compound; system; method; remark; result
hydroxylated (001) surface of anatase TiO2 with 4.7 terminal OH groups per nm²; "surface Ti atom (bonded to 6 O; 1.4 Å below the adsorbate-free surface's top heavy atom) beside intact adsorbed HfI4, coverage 0.78 per nm²"; r2SCAN ΔSCF on r2SCAN+rVV10 geometries; "its lab check passed, but had no case like this; the real surface's full reconstruction is left out; less sure, as electrons probably drifted into a level that the hole pulls down; less sure for a transition metal in a compound"; "ΔBE(Ti 2p3/2) vs. the substrate peak -0.56 eV; final-state contribution to the Ti 2p3/2 core-level shift relative to the substrate peak 0.20 eV"
clean C54-TiSi2(001); "surface Ti atom (bonded to 8 Si, and to Cl of the adsorbate; level with the adsorbate-free surface's top heavy atom; one of 2 alike) beside reacted SiMe2Cl2 (split into C2H6ClSi (on Si and Ti) and Cl (on Ti)), coverage 0.64 per nm²"; PBEsol ΔSCF on r2SCAN+rVV10 geometries; "its lab check passed, but had no case like this; the thin slab distorts; the surface is metastable, as it has a lower form; other products may be lower"; ΔBE(Ti 2p3/2) vs. the substrate peak 0.58 eV
bare (100) face of TiN; "surface Ti atom (bonded to 5 N, and to Cl of the adsorbate; 0.1 Å below the adsorbate-free surface's top heavy atom; one of 2 alike) beside the adsorbed product of the step BCl3 → BCl2* + Cl*, coverage 0.86 per nm²"; RPBE ΔSCF on r2SCAN+rVV10 geometries; "its lab check passed, but had no case like this; the product may have lower forms"; ΔBE(Ti 2p3/2) vs. the substrate peak 0.05 eV